* 10H-SiC (P3m1), +0.5% biaxial strain in the (10-10) plane: DFT-PBEsol E(ε) − E(0) 0.876 meV atom⁻¹, mean biaxial stress (tension positive) 2.697 GPa